Computed values

- Hf2Ta2Se2Te5S [Cm]: r²SCAN (remark: doubtful: it includes the strain energy of another functional's geometry) alloy formation enthalpy from the Pm parent compounds HfTaSeTe₃ and HfTaSeS₃ -2.081 meV atom⁻¹
- HfS₂SeTaTe [Pm]: HSE (remark: doubtful: it includes the strain energy of another functional's geometry) alloy formation enthalpy from the Pm parent compounds HfTaSeTe₃ and HfTaSeS₃ 21.71 meV atom⁻¹